Calculations on trigonal MgHgZnTe3 (P3m1) (-3% biaxial strain in the (0001) plane) with MACE-MPA-0 (machine-learned potential) yield a min. optical phonon freq. at Γ (imag. as negative) of 22.99 cm-1.